DFT results

Formula  Symmetry  Method  Imaginary part of the interband dielectric function at 0.5 eV  Imaginary part of the interband dielectric function at 0.75 eV  Imaginary part of the interband dielectric function at 1 eV  Imaginary part of the interband dielectric function at 1.25 eV  Imaginary part of the interband dielectric function at 1.5 eV  Imaginary part of the interband dielectric function at 2 eV
palladium gold telluride (PdAu₂Te₄)  Imma  r2SCAN+rVV10  43  42  41  34  24  14